Simulation summary

r2SCAN+rVV10 predicts that the (221) facet of NbTi₅Te₂ (No. 115) has a surface energy of 1.66 J/m2.